DFT results

## BaIn4Si3 (P4/mmm)
LDA (VWN) results
density of states within about 0.4 eV of the Fermi level: 0.493 states/eV per atom

## TiPtSe3Te, ultrathin sheet
GGA-PBEsol results
density of states within about 0.4 eV of the Fermi level: 0.238 states/eV per atom

## ZrTaIr2Si2 (Pmn21, orthorhombic), neutral Zr_Si (next to 4 Ir, 2 Ta and 3 Zr), calculated in a cell of 24 atoms
GGA-PBE results
density of states within about 0.4 eV of the Fermi level: 0.522 states/eV per atom

## LiPdGa2 (Fm-3m, cubic), neutral Pd_Ga, calculated in a cell of 32 atoms
GGA-PBEsol results
density of states within about 0.4 eV of the Fermi level: 0.278 states/eV per atom

## Ba2Pd4BiAs3 (I4mm, tetragonal)
AM05 results
density of states within about 0.4 eV of the Fermi level: 0.582 states/eV per atom

## VTaO4 (F222, orthorhombic)
r²SCAN results
density of states within about 0.4 eV of the Fermi level: 0.266 states/eV per atom
spin polarisation near the Fermi level: 95.42 %
largest spin moment on one atom: 1.878 μB

## Ti2CoAl3 (P4mm, tetragonal), Zn_Al (next to 8 Al, 1 Co and 4 Ti), dopant: Zn, 16.7%
GGA-PBEsol results
density of states within about 0.4 eV of the Fermi level: 0.736 states/eV per atom
spin polarisation near the Fermi level: -0.54 %
net spin moment of the cell: 0.486 μB
largest spin moment on one atom: 0.294 μB

## TaNbN2 (P-6m2)
TPSS results
density of states within about 0.4 eV of the Fermi level: 0.193 states/eV per atom